BEEF-vdW run on 2H-tin disulfide (P-3m1, no. 164), -1.6% biaxial strain in the (10-10) plane finished: volume = 25 Å³ per atom